DFT results

Compound & Symmetry & Case & Method & Remark & Work function [eV] & expt. \\
\hline
TiNb7 & I4/mmm & (100) surface, 11.5 Å film & AM05 & - & 4.11 & - \\
B20 FeSi (001) & - & 6.6 Å film & PBEsol & doubtful & 4.57 & - \\
Y3PSe2 (11-20) & P-3m1 & 8.0 Å film & r²SCAN & - & 2.95 & - \\
Ba2IrPdIn4 (010) & Amm2 & 9.0 Å film & PBEsol & - & 3.36 & - \\
Ag2Al (001) & P4/nmm & 12.0 Å film & AM05 & - & 4.35 & - \\
V2Al3 (001) & P4132 & 8.3 Å film & PBEsol & - & 4.26 & - \\
BeGeSb2 & I-42d & (110) surface, 6.2 Å film & r²SCAN+D3(BJ) & - & 4.90 & - \\
BaPd2Sb2 & - & (100)-oriented slab, about 7 Å thick, with Ni for the outermost Pd & PBEsol & - & 3.66 & - \\
In (11-20) & P63/m & 8.8 Å film & BLYP & - & 3.27 & In (I4/mmm): work function = 4.09 eV (polycrystal, photoelectric effect) \\
LaPdCuSn2 (010) & P21/m & 11.1 Å film & HSE06 & - & 4.02 & - \\
RhPd8 (110) & I4/mmm & 11.6 Å film & HSE06 & - & 5.08 & - \\
CoNi2Cu (110) & P4/mmm & 3.5 Å film & HSE12s & doubtful: the run may have ended in a false, metastable or unconverged electronic or spin state & 4.42 & - \\